First-principles data

Calculations on CuPdHfSi2 [I-4m2, no. 119] with BEEF-vdW yield a cell volume per atom of 15.1 Å^3/atom.